compound  space group  system  expt.  theory  remark  result
rhombohedral Mg<sub>3</sub>Ni<sub>5</sub>O<sub>8</sub>  R-3m, rhombohedral  -  -  PBEsol+DMFT  not the ground state  largest lasting moment of a d shell in the paramagnet 1.892 μB; largest instantaneous moment of a d shell 1.919 μB
trigonal Cs<sub>4</sub>O<sub>6</sub>SSe  P3m1, trigonal  -  -  DFT-r2SCAN  -  mean electron mass 1.49 m_e
Ta2O5  Pmmn  As substituting for O (site 1 of 3), 2.5% As  undoped Ta2O5 (phase not stated): band gap 3.85 eV (crystalline)  DFT-HSE06  -  calculated widest gap near the Fermi level 1.723 eV; calculated gap between filled and empty levels 1.723 eV; net spin moment of the cell 1 μB; largest spin moment on one atom 0.422 μB
Mg2Pb4S5Se  Pmm2  neutral Pb-on-Mg antisite (next to 4 S and 2 Se), 24-atom cell, from the pure elements  -  DFT-HSE06  -  defect formation energy 1.9 eV